Within DFT (r2SCAN), the (110) surface of Ti4CO [I41md] (4.9 Å film) is found to have a mean distance to the nearest neighbour of 2.027 Å, a distance between the film's outermost nuclei of 3.761 Å and a shortest distance between two atoms of 1.964 Å. tetragonal Mg2Sc3Ag intermetallic [#123] was studied in HSE12s, where its bulk modulus equals 60 GPa. Within PET-OMAD-S (machine-learned potential), a (001)-oriented surface of rock-salt TaC [#225] (slab thickness = 11.1 Å) is found to have a surface energy of 1.65 J/m². In the lab, TaC (phase not stated) shows a mean surface energy of 1.29 J/m² (1373 K). Within DFT-LDA, a (100)-oriented surface of tetragonal Hf2Ni2Au intermetallic [#127] (slab thickness = 6.9 Å) is found to have a work function of 4.06 eV.